HSE06 on r2SCAN geometries run on cubic GaAs (F-43m), carbon on the gallium sublattice at the Ga-core 30° Shockley partial dislocation, Burgers vector 1/6⟨112⟩, line along ⟨110⟩, glide plane (111), core structure: glide set, with its core atoms paired along the line, one defect per 16.0 Å of line (remark: the same calculation in r2SCAN missed its lab check in Si; includes the potential of a charged line, which depends on the cell) finished: binding energy to the dislocation in charge state +1 (positive = attractive) = 1.35 eV
dielectric-dependent r2SCAN hybrid on r2SCAN geometries run on cubic SiC (F-43m), V_Si at the Si core of the Lomer edge dislocation, Burgers vector 1/2⟨110⟩, line along ⟨110⟩, glide plane (001), core structure: 5/7 ring, one defect per 12.3 Å of line (remark: the same calculation in r2SCAN missed its lab check in Si; the crystal between the cell's cores is strongly sheared; a neighbour fills the vacancy at the core or in the bulk) finished: E_b to the dislocation (E_b > 0 attractive), E_F at midgap, q_core = +1, q_bulk = +2 = 3.22 eV
HSE06 on r2SCAN geometries run on hexagonal AlN (P6_3mc), nitrogen vacancy at the mixed (a+c) threading dislocation, b = 1/3⟨11-23⟩, line direction [0001], slip plane (1-100), lowest-energy core found, one defect every 10.0 Å along the line (remark: the same calculation in r2SCAN missed its lab check in Si; may not be converged with the cell's size) finished: binding energy to the dislocation in charge state +1 (positive = attractive) = 2.66 eV, binding energy to the dislocation in charge state +3 (positive = attractive) = 4.94 eV, binding energy to the dislocation in charge state +2 (positive = attractive) = 3.75 eV, binding energy to the dislocation in charge state -1 (positive = attractive) = 4.56 eV, binding energy to the dislocation in charge state -2 (positive = attractive) = 6.08 eV
RPBE on PBEsol geometries run on cubic Mo (Im-3m), Mo-site Os impurity at the screw dislocation (b = 1/2⟨111⟩), b = 1/2⟨111⟩, ξ ∥ ⟨111⟩, defect repeated periodically every 8.1 Å along the line (remark: the same calculation in r2SCAN missed its lab check in other metals) finished: dislocation binding energy E_b (E_b > 0 means attraction) = 0.43 eV
dielectric-dependent r2SCAN hybrid on r2SCAN geometries run on cubic Si (Fd-3m), nitrogen replacing silicon at the Shockley partial of 30° character, Burgers vector 1/6⟨112⟩, line along ⟨110⟩, glide plane (111), core structure: glide set, with its core atoms paired along the line, one defect per 15.4 Å of line (remark: the same calculation in r2SCAN missed its lab check) finished: binding energy to the dislocation in charge state 0 (positive = attractive) = 1.30 eV
HSE06 on r2SCAN geometries run on hexagonal GaN (P6_3mc), substitutional Ge on the Ga site at a pure-edge threading dislocation (b = a), Burgers vector 1/3⟨11-20⟩, line along [0001], glide plane (1-100), core structure: 5/7 ring, one defect per 10.4 Å of line (remark: the same calculation in r2SCAN missed its lab check in Si) finished: binding energy to the dislocation in charge state +1 (positive = attractive) = 0.83 eV
DFT-PBEsol run on hexagonal Ru (P6_3/mmc), Ni at an Ru lattice site, (0001)⟨11-20⟩ edge dislocation,, slip vector 1/3⟨11-20⟩, slip plane (0001), line sense along ⟨1-100⟩, linear defect density 1 per 9.3 Å (remark: the same calculation in r2SCAN missed its lab check in other metals) finished: dislocation binding energy E_b (E_b > 0 means attraction) = 0.86 eV
HSE06 on r2SCAN geometries run on cubic Ge (Fd-3m), carbon replacing germanium at the Shockley partial of 30° character, Burgers vector 1/6⟨112⟩, line along ⟨110⟩, glide plane (111), core structure: glide set, with its core atoms paired along the line, one defect per 16.1 Å of line (remark: the same calculation in r2SCAN missed its lab check in Si; an electronic state is unsure) finished: binding energy to the dislocation in charge state 0 (positive = attractive) = 0.60 eV
r2SCAN on PBEsol geometries run on cubic Ir (Fm-3m), interstitial sulfur atom at the 1/2⟨110⟩ edge dislocation, 1/2⟨110⟩(111) slip system, dislocation line along ⟨112⟩, one defect every 9.4 Å along the dislocation (remark: this method missed its lab check in other metals) finished: dislocation binding energy E_b (E_b > 0 means attraction) = 5.39 eV
r2SCAN on RPBE geometries run on hexagonal Co (P6_3/mmc), Mn at an Co lattice site, (0001)⟨11-20⟩ edge dislocation,, slip vector 1/3⟨11-20⟩, slip plane (0001), line sense along ⟨1-100⟩, linear defect density 1 per 8.7 Å (remark: this method missed its lab check in other metals; the guest's moment changes sign between sites or methods; this method wrongly puts fcc cobalt below hcp) finished: dislocation binding energy E_b (E_b > 0 means attraction) = 0.39 eV
r2SCAN on PBEsol geometries run on W (Im-3m), S on W's site at the 1/2⟨111⟩ edge dislocation, Burgers vector 1/2⟨111⟩, line along ⟨112⟩, glide plane (110), one defect per 7.7 Å of line (remark: this method missed its lab check) finished: dislocation binding energy E_b (E_b > 0 means attraction) = 2.49 eV
r2SCAN on PBEsol geometries run on cubic Al (Fm-3m), Al-site Ni impurity at the edge dislocation (b = 1/2⟨110⟩), 1/2⟨110⟩(111) slip system, dislocation line along ⟨112⟩, one defect every 9.8 Å along the dislocation (remark: this method missed its lab check) finished: dislocation binding energy E_b (E_b > 0 means attraction) = 0.36 eV
RPBE on PBEsol geometries run on cubic Cu (Fm-3m), molybdenum replacing copper at the 60-degree (1/2)⟨110⟩ dislocation, 1/2⟨110⟩(111) slip system, dislocation line along ⟨110⟩, one defect every 7.6 Å along the dislocation (remark: the same calculation in r2SCAN missed its lab check) finished: dislocation binding energy E_b (E_b > 0 means attraction) = 0.10 eV
RPBE on PBEsol geometries run on cubic Rh (Fm-3m), Rh vacancy at the 60° 1/2⟨110⟩ dislocation, 1/2⟨110⟩(111) slip system, dislocation line along ⟨110⟩, one defect every 8.0 Å along the dislocation (remark: the same calculation in r2SCAN missed its lab check in other metals) finished: dislocation binding energy E_b (E_b > 0 means attraction) = 0.73 eV